1. reaction Rh(MeCp)* + O* → Rh* + cyclo[C(CH3)(O)CHCHCHCH]* on Rh(111): harmonic transition-state theory on optB88-vdW//rev-vdW-DF2 (remark: the same calculation in rev-vdW-DF2 missed its lab check on barriers; the saddle is only one stage's, and another may be higher; a much lower path may exist; DFT didn't follow the whole path) log10 of the forward rate constant in s⁻¹ (200 °C, per site at unit coverages) -9.1, log10 of the forward rate constant in s⁻¹ (300 °C, per site at unit coverages) -5.3, log10 of the forward rate constant in s⁻¹ (400 °C, per site at unit coverages) -2.7, log10 of the backward rate constant in s⁻¹ (300 °C, per site at unit coverages) 6.0
2. reaction CH3NH2* → CH3* + NH2* on Si/Ti-terminated C54-TiSi2(131) (axes a < b < c): harmonic transition-state theory on RPBE//rev-vdW-DF2 log10 of the forward rate constant in s⁻¹ (200 °C) -9.4, log10 of the forward rate constant in s⁻¹ (300 °C) -5.6, log10 of the forward rate constant in s⁻¹ (400 °C) -3.0, log10 of the backward rate constant in s⁻¹ (300 °C, per site at unit coverages) -7.1, log10 of the reaction probability per collision from the gas (300 °C) -13.3